Simulation summary

r2SCAN with a full core hole run on amorphous mixed oxide of indium, gallium and zinc in the atomic proportions 3:1:1, O atom (neighbours Ga at 1.90 Å (which has 4 O), In at 2.15 Å (5 O), In at 2.32 Å (6 O), In at 2.32 Å (6 O); 2.04 Å from the defect) at an O vacancy (charge +2; the missing O was bonded to 2 In and 1 Ga; nearest metals Ga at 1.8 Å, In at 2.0 Å, In at 2.5 Å, In at 3.4 Å and Zn at 3.5 Å), 1 eV broadening, energy scale calibrated to ZnO's measured peak (remark: such values missed their lab check; a learned potential made the glass; includes a lasting rearrangement of the glass) finished: onset of the O K-edge absorption (where the cross-section reaches 0.25 Mb) = 531.93 eV, centroid of the O K-edge absorption (over 528 to 548 eV) = 538.30 eV, peak energy of the O K-edge absorption (1st of 3 peaks) = 534.0 eV, peak energy of the O K-edge absorption (2nd of 3 peaks) = 538.8 eV, peak energy of the O K-edge absorption (3rd of 3 peaks) = 544.2 eV
ωB97M-V/SMD//B3LYP-D4 run on aqueous oxidation of the Si-P bond of Si(OH)3-PH2 (a cluster model of phosphorus-doped silicon) by peracetic acid, 3 further explicit waters, etchant at 1 mol/L, multistep oxidation (remark: this method missed its lab check; B3LYP-D4 and ωB97M-V disagree, so the saddle may be misplaced) finished: Gibbs energy barrier at 25 °C (largest rise from the reactants or any minimum reached first) = 88.3 kJ/mol, log10 of the Eyring rate per bond in s⁻¹ (25 °C, 1 mol/L of etchant) = -2.7, log10 of the second-order Eyring rate constant per bond in L mol⁻¹ s⁻¹ (25 °C, dilute limit) = -2.7
LAK on r2SCAN geometries run on amorphous mixed oxide of indium, gallium and zinc in the atomic proportions 1:3:6, O atom (bonded to 1 In, 1 Ga and 1 Zn; 3.20 Å from the defect) at interstitial H (charge +1; as a hydroxyl; nearest metals Ga at 2.5 Å, Zn at 2.6 Å, In at 3.0 Å, Zn at 3.0 Å and Zn at 3.1 Å) (remark: such values missed their lab check; a learned potential made the glass) finished: quadrupole coupling C_Q of ¹⁷O = 5.14 MHz
HSE06-D3(BJ)//r2SCAN+rVV10 run on Ge(001)-(2×1):Cl, reaction SiH2Cl2(g) + Cl* → H* + SiHCl3(g) (exchange with a surface group; the two bonds swap partners) at a surface Sn atom next to Ge, 2.56 nm² cell (remark: not checked against measurements) finished: adsorption energy before reaction (negative if bound) = -0.34 eV, reaction energy (from the separated reactants to the separated products) = -0.11 eV, reaction energy (from the separated reactants to the adsorbed products, before desorption) = -0.53 eV, desorption energy of the gaseous product = 0.42 eV
r²SCAN run on InAs in F-43m, in tension along [210], other stresses relaxed finished: strain energy (at 1% tensile strain) = 0.6 meV/atom, strain energy (at 2.5% tensile strain) = 3.6 meV/atom, strain energy (at 5% tensile strain) = 14.2 meV/atom, strain energy (at 7.5% tensile strain) = 31.3 meV/atom, strain energy (at 10% tensile strain) = 54.4 meV/atom, strain energy (at 12.5% tensile strain) = 82.6 meV/atom
r2SCAN on HSE06 geometries run on cubic yttria, point defect Zr_Y, charge 0, spin 1/2, on the Y site with 6 O at a mean 2.28 Å, about C3 symmetry, nucleus: O with 4 Y at 2.24 to 2.31 Å, 4.09 Å from the atom with the most spin, mean of 3 alike (remark: in a test radical the isotropic part was over 25% off the all-electron value) finished: isotropic ¹⁷O hyperfine coupling a = -9.91 MHz, axial ¹⁷O hyperfine coupling b (A∥ = a + 2b) = -2.27 MHz
LAK on r2SCAN geometries run on amorphous Ga-Zn oxide (Ga:Zn = 1:1), O atom (bonded to 2 Ga and 1 Zn; 3.01 Å from the defect) at interstitial H (charge -1; as a hydroxyl; nearest metals Zn at 2.5 Å, Ga at 2.5 Å, Zn at 2.5 Å, Ga at 2.6 Å and Ga at 3.0 Å) (remark: such values missed their lab check; a learned potential made the glass; metals trap two of the electrons; includes a lasting rearrangement of the glass) finished: quadrupole coupling C_Q of ¹⁷O = 5.62 MHz
PBEsol ΔSCF on r2SCAN+rVV10 geometries run on bare, unpassivated (100) MgO, F atom (bonded to C; F-C 1.32 Å; one of 2 alike) of intact adsorbed hexafluoroacetylacetone (enol), coverage 0.71 per nm² (remark: its lab check passed, but had no case like this; at best metastable, as a reacted form is lower; a bond of the surface opens) finished: core-level F 1s binding energy (from the vacuum level of the adsorbate-free surface, calibrated to one measured line) = 693.04 eV
RPBE on r2SCAN geometries run on substitutional Re on the W site in amorphous W₃₆Si₁₄N₅₀, mean over sites (remark: not checked against measurements; a learned potential made the glass; the electronic state varies in some hops; sites were chosen for an easy hop of the host's atom) finished: barrier to hop into a neighbouring W vacancy = 1.43 eV
r2SCAN+rVV10 run on C in P63/mmc, graphitic structure, in shear on (10-10) along [-12-10], other stresses relaxed (remark: past the first instability in r2SCAN+rVV10) finished: distance between the C-C neighbours that the load stretches most (at 1.4% shear strain) = 1.424 Å, distance between the C-C neighbours that the load stretches most (at 3.5% shear strain) = 1.433 Å, distance between the C-C neighbours that the load stretches most (at 7% shear strain) = 1.450 Å, distance between the C-C neighbours that the load stretches most (at 10.5% shear strain) = 1.467 Å, distance between the C-C neighbours that the load stretches most (at 14% shear strain) = 1.486 Å, distance between the C-C neighbours that the load stretches most (at 17.5% shear strain) = 1.507 Å
transition-state theory on rev-vdW-DF2//r2SCAN+rVV10 run on hydroxylated rutile SnO₂(110) with 4.7 on-top OH and 4.7 bridging OH per square nanometre, reaction O-H* + O-SnMe3* → (O)2SnMe2* + CH4 (later ligand exchange; following O-H* + SnMe4 → O-SnMe3* + CH4; the grafted Sn is bonded to one O of the surface), 1.29 nm² cell (remark: r2SCAN+rVV10 missed its lab check on barriers; sensitive to the slab's thickness) finished: log10 of the rate constant of crossing the barrier in s⁻¹ (100 °C) = -1.1, log10 of the rate constant of crossing the barrier in s⁻¹ (200 °C) = 1.7, log10 of the rate constant of crossing the barrier in s⁻¹ (300 °C) = 3.6, log10 of the rate constant of crossing the barrier in s⁻¹ (400 °C) = 4.9
r²SCAN run on A-type lanthana, Al_La-v_O associate, charge +2, at a 6-fold site of O, 4-fold site of O and a 4-fold site of O, C1 symmetry, local vibrational mode: the highest of 4 (remark: its lab check passed, but had no case like this) finished: harmonic wavenumber = 664 cm-1
r2SCAN with HSE06 band edges run on MgZn3Se4 in P-43m, Sb on Zn's site, an ordered alloy, with the pure elements as reservoirs (remark: not checked against measurements) finished: formation energy with Fermi level in mid gap = 2.62 eV, most stable charge with Fermi level in mid gap = 1 e
HSE06 run on baddeleyite-type HfO2, Tc-for-Hf substitution, charge -1, spin 1, about C1 symmetry, nucleus: O with 3 Hf at 2.12 to 2.23 Å and 1 Tc at 2.23 Å, 2.23 Å from the atom with the most spin finished: isotropic ¹⁷O hyperfine coupling a = -6.53 MHz, axial ¹⁷O hyperfine coupling b (A∥ = a + 2b) = -1.91 MHz, quadrupole coupling eQVzz/h of ¹⁷O = -1.32 MHz, field-gradient asymmetry η = 0.76, net spin on the atom (in its Voronoi cell) = 0.028 electrons, net s spin on the atom (in its PAW sphere) = 0.001 electrons
r2SCAN+rVV10//rev-vdW-DF2 run on Cu(P(CH3)3)(acac) adsorbed on Al-terminated θ-CuAl2(001) precovered with 8.2 O per nm², 1.83 nm² cell, acac: acetylacetonate (remark: the same calculation in rev-vdW-DF2 missed its lab check on clean surfaces; the surface itself rearranges; the layer rearranges into a lower form than its reference; it may split as it lands; the search may have missed a lower arrangement of the layer) finished: adsorption energy (negative if bound) = -4.38 eV
rev-vdW-DF2 run on adsorbate-free Mo(110), band of the antisymmetric Mo-N stretch of NH bonded to three Mo (the higher in wavenumber of 2 such; one mode per cell) at the reacting site after the step NH2* → NH* + H* (earlier: NH2 is adsorbed alone), 1.1 nm² cell (remark: such values missed their lab check in r2SCAN+rVV10; the product may have lower forms) finished: harmonic wavenumber = 409 cm-1